First-principles data

## C$_{10}$H$_{6}$Cd$_{2}$O$_{10}$ (C2/c)
r2SCAN+rVV10 results
formation energy per atom: -0.83 eV atom⁻¹

## AgIn4GaSe8 (P-42m)
r2SCAN+rVV10 results
atomic volume: 27.7 Å^3/atom

## LiSrLaF6 (P3)
r2SCAN shifted to the HSE06 gap results
direct optical absorption onset E$_{onset}$ at 1 μm⁻¹: 9.74 eV
calculated energy difference ΔE (absorption onset minus band gap): 0.01 eV
direct optical absorption onset E$_{onset}$ at 10 μm⁻¹: 9.85 eV
direct-transition absorption coefficient α(589 nm): 0.00 per μm
ideal solar cell efficiency η (thickness L = 0.5 μm, direct absorption): 0.0 %

## SiTa$_{2}$Ti (Cmcm)
r²SCAN results
density of states at the Fermi energy: 0.57 per eV per atom

## HfSc$_{6}$Zr$_{5}$ (C2/m)
r²SCAN results
Sc–Sc nearest-neighbor distance: 3.18 angstrom
Hf–Zr nearest-neighbor distance: 3.19 angstrom
Zr–Zr nearest-neighbor distance: 3.19 angstrom

## Co$_{2}$MnS$_{4}$ (Imma)
HSE results
calculated E$_{g}$ (one spin channel): 1.28 eV

## As$_{4}$EuMg$_{5}$ (P$\bar{3}$m1)
r²SCAN results
plasma frequency: 0.42 eV
rms Fermi velocity ⟨v_F²⟩^(1/2): 1.72 ×10⁵ m/s
ρ·λ: 639 ×10⁻¹⁶ Ω m²
minimum plasma frequency: 0.06 eV
largest principal plasma frequency: 0.51 eV
ρ$_{0λ}$ along the best axis: 431 ×10⁻¹⁶ Ω m²

## CrNa$_{2}$Se$_{4}$Ti (P2/m)
r²SCAN results
atomic volume: 21.2 Å^3/atom

## RbEuSiS4 (P212121)
r2SCAN+rVV10 results
⟨q$_{Bader}$⟩(Rb): 0.85 e
⟨q$_{Bader}$⟩(Eu): 1.79 e
⟨q$_{Bader}$⟩(Si): 2.71 e
⟨q$_{Bader}$⟩(S): -1.34 e

## AgAmRaSe$_{3}$ (Cmcm)
r2SCAN+rVV10 results
Am local moment: 6.03 Bohr magnetons

## YPd14Sb (P4/mmm)
r²SCAN results
formation energy per atom: -0.32 eV atom⁻¹

## CuHfSi (P4/nmm)
r²SCAN results
density of states at the Fermi level with spin-orbit coupling: 0.31 per eV per atom
SOC-corrected cohesive energy: 5.50 eV atom⁻¹

## GdCoH6 (R-3m)
r2SCAN shifted to the HSE06 gap results
RI (long-wavelength limit): 2.47
ion-clamped dielectric constant: 6.12
refractive index n (λ = 589 nm): 2.60
birefringence in the long-wavelength limit: 0.067
birefringence at a wavelength of 589 nm: 0.084
constringence: 16

## Ca$_{2}$RhZn$_{3}$ (R$\bar{3}$m)
r²SCAN results
atomic volume: 18.6 Å^3/atom

## Ca$_{3}$Cu$_{2}$Ga$_{4}$ (C2/m)
r²SCAN results
elastic constant C$_{11}$: 103 GPa
elastic constant C$_{12}$: 40.2 GPa
elastic constant C$_{13}$: 20.7 GPa
elastic constant C$_{22}$: 118 GPa
elastic constant C$_{23}$: 41.3 GPa
elastic constant C$_{33}$: 98.3 GPa

## TiAs2Te6 (C2/m)
HSE results
calculated band-gap energy: 0.00 eV